DFT results

When ZnLa$_2$O$_4$ [I4/mmm] is calculated with DFT (r2SCAN), the energy of formation is -3.0 eV per atom. When AgSrAs [P6$_3$/mmc] is calculated with r2SCANh, the energy of formation is -0.9 eV per atom. When Hf11N12 [Cmcm] (no spin) is calculated with DFT (r2SCAN), the energy of formation is -1.9 eV per atom. We ran r2SCAN+D4 on Cd(NH3)F2·H2O [Cm] and found that its energy of formation is -1.2 eV per atom. When Nb$_4$Hf$_4$Sr$_2$Ba$_4$O$_{19}$ [I4/mmm] is calculated with DFT (r2SCAN), the energy of formation is -3.3 eV per atom. When BeCu$_8$Pt$_{16}$Lu$_7$ [Imm2] is calculated with DFT (r2SCAN), the energy of formation is -0.8 eV per atom. When Ti$_2$SrO$_5$ [Pmmn] is calculated with hybrid DFT (HSE06), the energy of formation is -3.3 eV per atom. When MgBaSbF [P4/nmm] is calculated with r2SCAN+rVV10, the energy of formation is -2.2 eV per atom. When CaRhOHTe$_2$ [P3m1] is calculated with r2SCAN+rVV10, the energy of formation is -1.3 eV per atom. When RuSrO$_3$ [P321] is calculated with DFT (r2SCAN), the energy of formation is -2.0 eV per atom. When Mo$_3$Li$_2$Se$_3$S [P1] is calculated with r2SCAN+rVV10, the energy of formation is -0.9 eV per atom. When Mg$_3$N$_2$ [R$\bar{3}$c] (without spin polarization) is calculated with DFT (r2SCAN), the energy of formation is -0.9 eV per atom. Experiment gives Mg3N2 (Ia-3) a formation enthalpy of -461.8 kJ/mol (298 K).